Formula; Space group; Functional; Remark; Alloy formation enthalpy from the P4/nmm parent compounds WPtAg and WPtAu [meV/atom]
tetragonal W₄Pt₄Ag₃Au; No. 107; SCAN+rVV10; doubtful: it includes the strain energy of another functional's geometry; -12.37
W2Pt2AgAu; Imma; SCAN+rVV10; doubtful: it includes the strain energy of another functional's geometry; -18.07